{"compound": "BaCa(100)", "space_group": "#129", "system": "11.7 Å film", "method": "r²SCAN+SOC", "calculated bandgap [eV]": 0.00}
{"compound": "BaPb3Se4", "space_group": "#123", "method": "M06-HF", "calculated bandgap [eV]": 6.57}